manganese diffusion along the (11$\bar{2}$2)[1$\bar{1}$00] symmetric tilt grain boundary in hexagonal close-packed ruthenium was studied in PBEsol (remark: the same calculation in r2SCAN missed its lab check), where its segregation energy from its most stable site in bulk Ru (negative if bound) equals 0.02 eV.